Relaxed structures from a DFT study of interstitial Be at the As core of the 90° Shockley partial in BAs (F-43m)

They can include metastable forms and reference structures, such as a clean host or a free molecule. Learned potentials proposed many of the starting structures, and made any amorphous part.

The defect in the dipole's cell (As288B288Be, charge -1, net moment 1 μB), relaxed in r2SCAN:
577
Lattice="16.5858 -16.6472 0.0114 18.557 16.6472 -0.0169 0 0 13.5337" pbc="T T T"
As 17.338 -14.206 0.027
B 19.247 -13.496 0.026
As 13.29 -11.447 0.018
As 19.156 -11.426 0.018
B 15.242 -10.74 0.02
B 21.07 -10.706 0.012
As 9.282 -8.689 0.016
As 15.204 -8.658 0.015
As 21.037 -8.655 0.009
B 17.161 -7.967 0.015
As 17.176 -5.891 0.015
As 22.971 -5.932 0.002
B 24.91 -5.294 0.015
B 7.259 -5.173 0.01
B 13.262 -5.177 0.01
B 19.138 -5.202 0.012
As 24.935 -3.268 0.021
As 7.194 -3.08 0.004
As 13.338 -3.09 0.012
As 19.215 -3.129 0.014
B 26.85 -2.586 0.029
B 3.223 -2.43 0.026
B 15.351 -2.415 0.013
B 21.181 -2.445 0.007
As 32.351 -0.371 -0.004
As 15.563 -0.34 0.027
B 1.007 0.354 0.04
B 17.546 0.351 0.013
As 17.785 2.423 0.013
As 29.998 2.368 0.015
As 6.495 2.489 0.008
As 12.061 2.556 0.025
B 25.816 2.993 -0.005
B 19.775 3.117 0.012
B 31.941 3.122 0.013
B 13.996 3.181 0.01
As 25.845 5.117 -0.003
As 14.074 5.231 0.007
As 19.886 5.192 0.009
B 27.841 5.831 0.002
B 16.018 5.906 0.006
B 21.871 5.872 0.01
As 16.053 7.966 0.004
As 21.905 7.958 0.006
B 12.191 8.641 0.003
B 23.876 8.649 0.007
B 17.995 8.662 0.003
As 12.186 10.681 0.003
As 17.98 10.733 0.001
As 23.862 10.747 0.003
B 14.11 11.38 -0.009
B 19.918 11.432 0.002
As 19.846 13.508 0.003
B 15.957 14.184 -0.008
As 3.003 -0.338 0.07
B 6.748 0.394 0.079
B 11.6 0.572 0.299
B 9.95 0.567 0.995
As 9.327 2.543 1.527
As 10.303 -3.009 1.591
B 7.365 5.97 1.643
As 14.42 -14.216 1.715
B 16.343 -13.501 1.717
As 16.243 -11.429 1.711
As 22.043 -11.396 1.694
B 12.261 -10.789 1.709
B 18.177 -10.731 1.709
As 12.238 -8.677 1.7
As 18.138 -8.66 1.705
As 23.931 -8.647 1.678
B 8.292 -7.97 1.707
B 14.213 -7.971 1.708
B 20.078 -7.962 1.702
B 25.876 -8.002 1.695
As 25.865 -5.975 1.701
As 14.228 -5.877 1.708
As 20.09 -5.899 1.703
As 8.292 -5.844 1.697
B 27.798 -5.331 1.719
B 16.21 -5.195 1.708
B 22.037 -5.22 1.697
B 10.281 -5.128 1.65
As 27.84 -3.292 1.716
As 22.098 -3.154 1.701
As 4.25 -3.105 1.719
As 16.289 -3.115 1.713
B 29.769 -2.577 1.704
B 24.049 -2.499 1.702
B 6.204 -2.366 1.731
B 12.384 -2.355 1.685
B 18.276 -2.427 1.708
As 29.617 -0.519 1.7
As 18.454 -0.351 1.711
As 24.165 -0.413 1.701
B 20.441 0.34 1.697
B 33.254 0.344 1.698
B 14.686 0.366 1.729
As 26.742 2.302 1.725
As 14.894 2.442 1.704
As 20.728 2.408 1.701
As 3.647 2.455 1.71
B 28.887 2.961 1.703
B 16.856 3.127 1.705
B 22.77 3.072 1.701
B 5.522 3.196 1.69
B 11.177 3.309 1.685
As 28.833 5.105 1.696
As 16.962 5.199 1.699
As 22.853 5.161 1.699
As 11.204 5.313 1.691
B 24.859 5.821 1.705
B 13.141 5.94 1.695
B 18.924 5.892 1.699
As 24.879 7.945 1.697
As 13.16 7.977 1.696
As 18.965 7.967 1.696
B 15.092 8.659 1.694
B 20.925 8.662 1.696
As 15.079 10.713 1.693
As 20.913 10.745 1.696
B 17 11.422 1.693
B 22.867 11.454 1.695
As 16.931 13.491 1.69
B 18.842 14.201 1.693
As 18.635 16.293 1.7
Be 27.597 -0.921 1.797
As 12.723 -0.283 1.77
B 26.147 0.296 1.792
B 3.976 0.376 1.773
As 6.041 -0.266 1.871
As 9.845 -0.237 3.029
B 8.351 3.28 3.25
B 9.405 -2.3 3.292
As 8.332 5.302 3.313
As 17.342 -14.204 3.409
B 19.25 -13.49 3.41
As 13.293 -11.449 3.4
As 19.157 -11.423 3.401
B 15.244 -10.741 3.401
B 21.076 -10.717 3.393
As 9.281 -8.69 3.396
As 15.207 -8.661 3.398
As 21.041 -8.66 3.391
B 11.251 -7.958 3.387
B 17.163 -7.968 3.397
B 22.972 -7.973 3.377
As 17.179 -5.893 3.397
As 22.973 -5.931 3.387
As 11.257 -5.838 3.37
B 24.915 -5.294 3.388
B 13.251 -5.162 3.4
B 19.139 -5.202 3.395
B 7.311 -5.114 3.398
As 24.935 -3.265 3.385
As 30.671 -3.219 3.414
As 13.305 -3.065 3.41
As 19.217 -3.13 3.396
As 7.3 -2.976 3.394
B 26.848 -2.561 3.43
B 3.206 -2.434 3.403
B 15.333 -2.408 3.409
B 21.18 -2.445 3.395
As 21.337 -0.37 3.393
As 32.373 -0.369 3.407
As 2.982 -0.34 3.419
As 15.537 -0.333 3.447
B 23.296 0.291 3.408
B 30.412 0.303 3.384
B 1.009 0.356 3.401
B 11.786 0.396 3.444
B 17.538 0.353 3.421
As 17.786 2.425 3.398
As 23.709 2.352 3.418
As 30.003 2.37 3.384
As 12.024 2.484 3.373
As 6.472 2.558 3.396
B 25.817 2.987 3.446
B 13.972 3.145 3.392
B 19.778 3.117 3.392
B 31.946 3.122 3.383
As 25.845 5.113 3.418
As 14.062 5.211 3.386
As 19.889 5.195 3.389
B 27.842 5.829 3.392
B 16.011 5.893 3.389
B 21.876 5.878 3.388
B 10.252 5.973 3.376
As 10.253 7.997 3.385
As 16.048 7.957 3.386
As 21.914 7.969 3.385
B 12.194 8.647 3.388
B 17.991 8.656 3.387
B 23.891 8.668 3.385
As 12.192 10.683 3.4
As 17.977 10.727 3.385
As 23.889 10.781 3.383
B 14.116 11.38 3.396
B 19.913 11.428 3.386
As 19.838 13.503 3.385
B 15.966 14.185 3.39
As 26.511 -0.542 3.732
B 6.929 0.563 3.697
B 8.572 0.559 4.404
As 9.19 2.524 4.928
As 10.291 -3.008 5.042
B 7.373 5.96 5.03
As 14.414 -14.219 5.101
B 16.341 -13.504 5.102
As 16.241 -11.431 5.095
As 22.041 -11.386 5.093
B 12.287 -10.752 5.089
B 18.176 -10.733 5.093
As 12.254 -8.658 5.08
As 18.136 -8.662 5.09
As 23.938 -8.646 5.064
B 8.29 -7.974 5.088
B 14.222 -7.961 5.087
B 20.075 -7.968 5.084
B 25.875 -7.977 5.082
As 14.236 -5.874 5.086
As 20.086 -5.908 5.086
As 25.873 -5.945 5.088
As 8.291 -5.85 5.085
B 27.808 -5.287 5.094
B 16.216 -5.194 5.088
B 22.029 -5.234 5.08
B 10.274 -5.129 5.067
As 27.809 -3.251 5.105
As 22.086 -3.183 5.083
As 4.23 -3.123 5.087
As 16.299 -3.117 5.091
B 24.027 -2.55 5.081
B 29.681 -2.5 5.079
B 6.163 -2.37 5.084
B 18.284 -2.426 5.089
B 12.335 -2.349 5.123
As 24.19 -0.527 5.05
As 18.473 -0.351 5.098
As 29.532 -0.405 5.063
B 20.446 0.346 5.088
B 33.289 0.347 5.09
B 3.855 0.371 5.126
As 26.996 2.343 5.132
As 14.878 2.442 5.094
As 20.719 2.416 5.087
As 3.644 2.461 5.092
B 16.851 3.123 5.087
B 22.74 3.094 5.086
B 28.97 3.08 5.09
B 5.526 3.216 5.093
B 11.127 3.18 5.06
As 11.176 5.239 5.062
As 16.96 5.198 5.083
As 22.844 5.176 5.083
As 28.886 5.167 5.08
B 24.845 5.849 5.087
B 13.12 5.906 5.076
B 18.924 5.888 5.081
As 13.148 7.956 5.078
As 18.964 7.964 5.079
As 24.872 7.958 5.079
B 15.088 8.639 5.079
B 20.924 8.655 5.079
As 15.081 10.691 5.079
As 20.909 10.737 5.076
B 17.001 11.416 5.078
B 22.86 11.441 5.075
As 16.941 13.488 5.079
B 18.854 14.2 5.082
As 18.672 16.296 5.09
As 5.805 -0.287 5.175
As 12.49 -0.258 5.245
B 27.575 0.31 5.242
B 14.566 0.372 5.151
As 8.678 -0.266 6.407
B 9.137 -2.329 6.666
B 8.348 3.26 6.661
As 8.324 5.288 6.716
B 10.25 5.953 6.75
As 17.343 -14.204 6.797
B 19.251 -13.493 6.795
As 13.292 -11.445 6.785
As 19.16 -11.422 6.786
B 15.244 -10.738 6.787
B 21.074 -10.7 6.78
As 9.282 -8.686 6.781
As 15.206 -8.657 6.782
As 21.043 -8.647 6.776
B 11.256 -7.967 6.769
B 17.163 -7.965 6.782
B 22.978 -7.96 6.76
As 11.271 -5.859 6.752
As 17.178 -5.889 6.782
As 22.986 -5.914 6.77
B 24.93 -5.259 6.782
B 7.259 -5.173 6.776
B 13.262 -5.177 6.777
B 19.14 -5.201 6.779
As 24.963 -3.213 6.787
As 30.65 -3.215 6.762
As 7.194 -3.08 6.771
As 13.339 -3.089 6.779
As 19.219 -3.127 6.781
B 26.902 -2.582 6.819
B 3.225 -2.43 6.796
B 15.351 -2.415 6.781
B 21.187 -2.443 6.775
As 21.369 -0.369 6.766
As 32.371 -0.374 6.769
As 3.011 -0.338 6.844
As 15.564 -0.34 6.795
B 23.364 0.306 6.752
B 30.42 0.295 6.752
B 1.021 0.355 6.818
B 6.748 0.394 6.847
B 17.547 0.351 6.782
As 17.785 2.424 6.781
As 23.723 2.365 6.755
As 30.007 2.368 6.785
As 6.495 2.49 6.775
As 12.061 2.555 6.792
B 25.817 3.007 6.772
B 19.775 3.117 6.779
B 31.948 3.125 6.781
B 13.996 3.182 6.777
As 25.844 5.125 6.766
As 14.074 5.232 6.773
As 19.886 5.192 6.776
B 27.841 5.836 6.767
B 16.018 5.905 6.774
B 21.87 5.873 6.776
As 10.251 7.985 6.755
As 16.053 7.964 6.773
As 21.905 7.959 6.773
B 12.191 8.645 6.767
B 17.995 8.66 6.771
B 23.876 8.651 6.772
As 12.185 10.684 6.774
As 17.981 10.73 6.771
As 23.862 10.748 6.769
B 14.108 11.381 6.758
B 19.92 11.431 6.771
As 19.849 13.507 6.774
B 15.953 14.182 6.763
As 27.151 -0.58 7.035
B 11.6 0.572 7.066
B 9.949 0.567 7.761
As 9.327 2.543 8.294
As 23.933 -8.645 8.445
B 10.281 -5.127 8.417
As 10.304 -3.008 8.358
As 29.474 -0.536 8.354
B 7.365 5.972 8.41
As 14.42 -14.217 8.483
B 16.344 -13.501 8.485
As 16.243 -11.429 8.478
As 22.044 -11.394 8.461
B 12.26 -10.786 8.474
B 18.178 -10.729 8.476
As 12.238 -8.675 8.467
As 18.14 -8.658 8.472
B 8.292 -7.968 8.473
B 14.213 -7.97 8.475
B 20.08 -7.959 8.469
B 25.875 -7.997 8.459
As 25.873 -5.969 8.466
As 14.228 -5.876 8.475
As 20.095 -5.895 8.469
As 8.292 -5.842 8.463
B 27.806 -5.317 8.491
B 16.21 -5.194 8.475
B 22.043 -5.213 8.463
As 27.809 -3.295 8.51
As 4.252 -3.105 8.488
As 16.29 -3.114 8.48
As 22.11 -3.147 8.467
B 29.706 -2.564 8.456
B 24.063 -2.484 8.473
B 6.206 -2.366 8.499
B 12.384 -2.354 8.452
B 18.278 -2.426 8.475
As 18.458 -0.351 8.479
As 24.204 -0.399 8.455
As 12.723 -0.283 8.537
B 20.448 0.341 8.468
B 33.251 0.344 8.467
B 3.98 0.376 8.544
B 14.685 0.366 8.496
As 26.734 2.312 8.499
As 14.893 2.443 8.471
As 20.73 2.41 8.468
As 3.649 2.455 8.479
B 28.879 2.972 8.466
B 16.856 3.127 8.472
B 22.77 3.078 8.468
B 5.523 3.197 8.458
B 11.177 3.31 8.452
As 28.831 5.111 8.46
As 16.962 5.199 8.466
As 22.853 5.166 8.466
As 11.204 5.313 8.457
B 24.857 5.831 8.471
B 13.14 5.942 8.461
B 18.924 5.892 8.466
As 13.158 7.979 8.463
As 18.966 7.967 8.464
As 24.877 7.951 8.463
B 15.09 8.661 8.462
B 20.925 8.661 8.463
As 15.074 10.716 8.461
As 20.914 10.744 8.463
B 16.997 11.421 8.46
B 22.868 11.454 8.463
As 16.926 13.488 8.458
B 18.839 14.2 8.462
As 18.634 16.292 8.473
As 6.044 -0.266 8.64
B 26.177 0.291 8.568
As 9.845 -0.237 9.796
B 8.351 3.28 10.017
B 22.971 -7.974 10.143
As 11.257 -5.837 10.137
B 9.405 -2.3 10.059
As 32.305 -0.378 10.13
B 30.29 0.298 10.117
As 29.982 2.372 10.144
As 12.023 2.484 10.14
B 31.935 3.115 10.147
As 8.332 5.302 10.08
B 10.251 5.973 10.141
As 10.252 7.996 10.149
B 15.945 14.184 10.148
As 17.341 -14.204 10.177
B 19.249 -13.49 10.177
As 13.287 -11.452 10.165
As 19.157 -11.424 10.167
B 15.241 -10.744 10.167
B 21.075 -10.717 10.16
As 9.281 -8.687 10.163
As 15.205 -8.662 10.164
As 21.04 -8.661 10.158
B 11.251 -7.957 10.153
B 17.162 -7.969 10.163
As 17.179 -5.893 10.163
As 22.973 -5.933 10.152
B 24.913 -5.299 10.151
B 13.251 -5.161 10.167
B 19.14 -5.201 10.161
B 7.311 -5.114 10.165
As 24.936 -3.273 10.158
As 30.641 -3.2 10.17
As 13.306 -3.065 10.177
As 19.221 -3.129 10.162
As 7.301 -2.976 10.161
B 26.848 -2.588 10.197
B 3.205 -2.434 10.17
B 15.333 -2.408 10.175
B 21.185 -2.442 10.159
As 21.353 -0.368 10.162
As 2.981 -0.341 10.188
As 15.537 -0.333 10.213
B 23.323 0.296 10.152
B 1.006 0.356 10.168
B 11.786 0.397 10.211
B 17.538 0.353 10.187
As 17.786 2.425 10.165
As 23.712 2.358 10.183
As 6.473 2.558 10.163
B 25.812 3.01 10.206
B 13.972 3.145 10.159
B 19.778 3.118 10.159
As 25.842 5.125 10.181
As 14.061 5.212 10.153
As 19.889 5.195 10.156
B 27.841 5.834 10.157
B 16.01 5.893 10.156
B 21.876 5.879 10.155
As 16.047 7.957 10.152
As 21.914 7.97 10.153
B 12.194 8.645 10.158
B 17.99 8.656 10.154
B 23.891 8.669 10.153
As 12.187 10.678 10.167
As 17.975 10.727 10.152
As 23.89 10.781 10.15
B 14.103 11.391 10.158
B 19.912 11.427 10.152
As 19.837 13.502 10.15
As 26.606 -0.575 10.356
B 6.931 0.563 10.464
B 8.573 0.559 11.172
As 9.19 2.524 11.695
As 12.254 -8.658 11.846
As 23.935 -8.651 11.83
B 25.873 -7.985 11.847
B 22.027 -5.236 11.846
B 10.275 -5.129 11.834
As 10.291 -3.008 11.809
B 24.028 -2.567 11.848
As 24.226 -0.542 11.794
As 29.476 -0.414 11.845
B 20.446 0.345 11.85
B 33.24 0.345 11.835
B 11.127 3.18 11.827
As 11.175 5.24 11.828
As 16.959 5.198 11.849
As 28.883 5.169 11.846
B 13.12 5.905 11.845
B 18.924 5.888 11.848
B 7.372 5.957 11.796
As 13.147 7.954 11.845
As 18.964 7.964 11.846
As 24.872 7.958 11.848
B 15.086 8.642 11.843
B 20.924 8.655 11.846
As 15.076 10.697 11.84
As 20.909 10.737 11.843
B 16.997 11.419 11.842
B 22.86 11.441 11.842
As 16.934 13.492 11.838
B 18.847 14.201 11.842
As 18.645 16.293 11.841
As 14.402 -14.22 11.862
B 16.334 -13.508 11.866
As 16.237 -11.434 11.861
As 22.04 -11.388 11.859
B 12.285 -10.752 11.856
B 18.173 -10.735 11.859
As 18.134 -8.664 11.856
B 8.29 -7.974 11.856
B 14.221 -7.962 11.854
B 20.074 -7.97 11.851
As 25.867 -5.956 11.853
As 8.291 -5.85 11.853
As 14.236 -5.875 11.852
As 20.084 -5.909 11.852
B 27.802 -5.295 11.867
B 16.216 -5.194 11.854
As 27.793 -3.261 11.875
As 22.083 -3.182 11.85
As 4.23 -3.124 11.854
As 16.299 -3.117 11.857
B 29.661 -2.501 11.855
B 6.163 -2.37 11.851
B 18.285 -2.426 11.854
B 12.335 -2.348 11.89
As 18.474 -0.351 11.862
As 5.805 -0.287 11.942
B 27.556 0.318 11.874
B 3.855 0.371 11.892
B 14.566 0.373 11.917
As 14.878 2.442 11.86
As 20.719 2.415 11.853
As 26.991 2.35 11.864
As 3.643 2.46 11.859
B 16.851 3.123 11.854
B 22.74 3.093 11.852
B 28.963 3.084 11.852
B 5.526 3.215 11.86
As 22.844 5.176 11.85
B 24.845 5.85 11.855
As 12.49 -0.258 12.012
As 8.678 -0.266 13.174
B 9.137 -2.33 13.433
As 26.555 -0.546 13.419
B 8.348 3.26 13.428
B 11.256 -7.969 13.536
B 22.969 -7.973 13.526
As 11.27 -5.86 13.519
As 30.662 -3.218 13.522
As 21.363 -0.371 13.529
B 23.353 0.294 13.497
B 30.389 0.298 13.525
As 23.719 2.355 13.518
As 8.323 5.287 13.483
B 10.25 5.951 13.517
As 10.251 7.982 13.522
